With DFT-LDA, we obtain for HfTaSnTe₆ (#156) a N(E) within ~0.2 eV of EF of 0.542 states/eV per atom.
Experimentally, unstrained Fe3Al (Fm-3m) has an ordered moment of 2.14 μB (for Fe, Fe I site). With HISS, we obtain for Fe₃Al (#225) ([111] axis strained uniaxially by -1.2%) (remark: doubtful: the cells may be in different spin or electronic states, so their differences needn't come from the stated change) a N(E) within ~0.2 eV of EF of 0.290 states/eV per atom, a spin polarization near the Fermi level of -22.25 %, a highest spin magnetic moment among all atomic sites of 3.068 μ_B, an elastic strain energy of -69.87 meV atom⁻¹ and a uniaxial stress σ (positive in tension) of 1.924 GPa.
With AM05, we obtain for Ti3Sn (Pm-3m) a N(E) within ~0.2 eV of EF of 1.489 states/eV per atom.
With AM05, we obtain for MnNi₅Ga₄ (#123) a N(E) within ~0.2 eV of EF of 0.535 states/eV per atom, a spin polarization near the Fermi level of -10.65 % and a highest spin magnetic moment among all atomic sites of 3.482 μ_B.
Calculations on SrLa₄Mg (#123) with DFT (PBEsol) yield a N(E) within ~0.2 eV of EF of 1.234 states/eV per atom, a shear modulus (VRH average) of 14.26 GPa, an isotropic Young's modulus in the Voigt–Reuss–Hill (VRH) scheme of 35.87 GPa, an elastic constant C11 of 43.50 GPa, an elastic constant C12 of 8.62 GPa and an elastic constant C13 of 20.97 GPa.
Calculations on TiNi₃SiGe (#187) (external pressure of 6 GPa) with DFT-LDA yield a N(E) within ~0.2 eV of EF of 0.698 states/eV per atom.
Calculations on Pt₄NiCu₅ (#123) (at the lattice parameters of Pt₄AuCu₅) with OFR2 yield a N(E) within ~0.2 eV of EF of 1.016 states/eV per atom, a spin polarization near the Fermi level of -24.08 % and a highest spin magnetic moment among all atomic sites of 0.400 μ_B.
With r2SCAN meta-GGA, we obtain for TaGaO2 (R-3m) a N(E) within ~0.2 eV of EF of 0.330 states/eV per atom and an average electron speed at the Fermi level of 6.926 10⁵ m/s.
With vdW-DF2, we obtain for IrCo2Ni2 (C2/m) a N(E) within ~0.2 eV of EF of 1.486 states/eV per atom, a spin polarization near the Fermi level of -42.38 % and a highest spin magnetic moment among all atomic sites of 1.682 μ_B.
With DFT (PBEsol), we obtain for Hf₃Ni₃Ge₂Si (#189) (biaxially strained by +2.4% in the (101̄0) plane) a N(E) within ~0.2 eV of EF of 0.505 states/eV per atom, an elastic strain energy of 13.36 meV atom⁻¹ and a half-trace of the in-plane stress tensor (compression negative) of 5.921 GPa.
With HSE06 hybrid DFT, we obtain for ZrP (#194) a N(E) within ~0.2 eV of EF of 0.463 states/eV per atom and an average electron speed at the Fermi level of 4.952 10⁵ m/s.
With WC, we obtain for UCoGa₅ (#123) a N(E) within ~0.2 eV of EF of 0.659 states/eV per atom.